First-principles data

[the study of adsorption in HSE06+D4 (starting from r²SCAN's structures)] ordered Hf₅Ta₀.₅Nb₀.₅Si₁₀As₂ (100) surface [P1̄]: H* adsorption energy ΔE_ads (hybrid DFT, HSE06+D4) = -0.38 eV, energy of adsorption of OH from the D4-corrected HSE06 hybrid functional = 0.05 eV, difference in adsorption energies (H minus OH) at the HSE06-D4 level = -0.43 eV
[the study of adsorption in HSE06+D4 (starting from r²SCAN's structures)] GaVF₅ (001) surface [C2/c], slab: large: H* adsorption energy ΔE_ads (hybrid DFT, HSE06+D4) = 0.48 eV
[the study of adsorption in HSE06+D4 (starting from r²SCAN+rVV10's structures)] CoGa₃ (111) surface [P4₂/mnm] (remark: on one of two sides that nearly tie): H* adsorption energy ΔE_ads (hybrid DFT, HSE06+D4) = -0.62 eV
[the study of adsorption in HSE06+D4 (starting from r²SCAN's structures)] YZr3N4 [Pm-3m], (100) surface: H* adsorption energy ΔE_ads (hybrid DFT, HSE06+D4) = -0.60 eV, energy of adsorption of OH from the D4-corrected HSE06 hybrid functional = -1.84 eV, difference in adsorption energies (H minus OH) at the HSE06-D4 level = 1.24 eV
[the study of adsorption in HSE06+D4 (starting from r²SCAN's structures)] Ni₃In₂Sb (021) surface [Cmcm]: H* adsorption energy ΔE_ads (hybrid DFT, HSE06+D4) = -0.49 eV, S* adsorption energy ΔE_ads (hybrid DFT, HSE06+D4) = -1.28 eV, E_ads(H) − E_ads(S) (HSE06+D4) = 0.79 eV
[the study of adsorption in HSE06+D4 (starting from r²SCAN's structures)] CaNdAlO₄ (121) surface [Pnma]: H* adsorption energy ΔE_ads (hybrid DFT, HSE06+D4) = -0.26 eV
[the study of adsorption in HSE06+D4 (starting from r²SCAN's structures)] IrPd₁₁Au₄Sn₁₂Sb₄ (100) surface [Cm]: H* adsorption energy ΔE_ads (hybrid DFT, HSE06+D4) = -0.49 eV
[the study of adsorption in HSE06+D4 (starting from r²SCAN's structures)] ScNiC₂ (001) surface [P4/nmm]: H* adsorption energy ΔE_ads (hybrid DFT, HSE06+D4) = -0.23 eV, energy of adsorption of CO from the D4-corrected HSE06 hybrid functional = -0.91 eV, difference in adsorption energies (H minus CO) at the HSE06-D4 level = 0.68 eV